Calculated properties

Calculations on Sr2Pd5Sn3 in Ibam with r2SCAN meta-GGA yield a mean Bader charge (Sr) of 1.44 e, a mean Bader charge (Pd) of -0.73 e and a mean Bader charge (Sn) of 0.26 e.

With r2SCAN+U, we obtain for AgNiO(AsO4) in P-1 a field gradient Vzz (Ag) of -8.32 ×10²¹ V/m², a field gradient's asymmetry (Ag) of 0.57, a field gradient Vzz (Ni) of -2.61 ×10²¹ V/m², a field gradient's asymmetry (Ni) of 0.66, a quadrupole coupling size (Ni) of 10.2 MHz and a highest NQR line (Ni) of 5.47 MHz.

With r2SCAN meta-GGA, we obtain for CoPd3Cu in C2/m a site moments (Co) of 2.29 μB.

Calculations on Co$_{6}$Ge$_{2}$C in P4/mmm, tetragonal with r2SCAN meta-GGA yield a nearest neighbours (Co–C) of 1.85 Å, a nearest neighbours (Co–Co) of 2.53 Å and a nearest neighbours (Co–Ge) of 2.55 Å.

Calculations on Tl3US4 in Cmmm with HSE06 hybrid DFT yield a calculated band gap of 0.95 eV.

With r2SCAN meta-GGA, we obtain for Nb$_{3}$Ni$_{20}$B$_{6}$ in Fm$\bar{3}$m, cubic a nearest neighbours (Ni–B) of 2.06 Å and a nearest neighbours (Nb–Ni) of 2.44 Å.

With r2SCAN meta-GGA, we obtain for Y$_{2}$MnIr$_{3}$Si$_{4}$ in P$\bar{4}$m2, tetragonal an electrons per atom (filled shells, Si 3p) of 2.9 and a band centre from the Fermi level (filled shells, Si 3p) of -4.00 eV.

With r2SCAN meta-GGA, we obtain for LaY3S4 in Cmmm a permittivity at 633 nm (ε1) of -5.8 and a permittivity at 633 nm (ε2) of 2.3.

Calculations on AgPt2Se3 in P-3m1 with r2SCAN + SOC yield a valence spin splitting of 0.00 meV, a valence spin splitting coefficient α of 0.00 eV Å, a conduction spin splitting of 0.00 meV and a conduction spin splitting coefficient α of 0.00 eV Å.

With r2SCAN meta-GGA, we obtain for VNiPt$_{4}$ in C2/m, monoclinic a plasma frequency of 4.06 eV, a rms Fermi velocity of 3.12 ×10⁵ m/s, a resistivity times mean free path of 10.3 ×10⁻¹⁶ Ω m², a lowest plasma frequency of 3.83 eV, a highest plasma frequency of 4.48 eV and a resistivity times mean free path along best axis of 8.94 ×10⁻¹⁶ Ω m².

With r2SCAN meta-GGA, we obtain for Ca$_{2}$MgAl in P4/mmm, tetragonal a resistivity times mean free path along worst axis of 18.2 ×10⁻¹⁶ Ω m².

With r2SCAN meta-GGA, we obtain for Sc$_{3}$CuIn$_{3}$Si$_{2}$ in P$\bar{6}$2m, hexagonal a field gradient Vzz (Si) of -3.04 ×10²¹ V/m² and a field gradient's asymmetry (Si) of 0.00.

With r2SCAN+rVV10, we obtain for BaCaSb in P4/nmm, tetragonal a volume of 36.9 Å³ per atom.

With r2SCAN meta-GGA, we obtain for Mn5GaS8 in F-43m a states at the Fermi level per eV per atom of its element (Mn 3d) of 0.43, a states at the Fermi level per eV per atom of its element (Ga 4s) of 0.008, a states at the Fermi level per eV per atom of its element (Ga 4p) of 0.021 and a states at the Fermi level per eV per atom of its element (S 3p) of 0.42.

Calculations on Bi$_{4}$(P$_{2}$S$_{6}$)$_{3}$ in P2$_{1}$/c, monoclinic with r2SCAN+rVV10 shifted to the HSE06 gap yield a refractive index at long wavelengths of 2.73, an electronic permittivity of 7.43, a refractive index at 589 nm of 2.98, a birefringence at long wavelengths of 0.172, a birefringence at 589 nm of 0.227 and an onset of direct absorption at 1 per μm of 2.78 eV.

With r2SCAN+rVV10, we obtain for Sr$_{3}$MnAs$_{3}$ in Pnma, orthorhombic a volume of 27.9 Å³ per atom.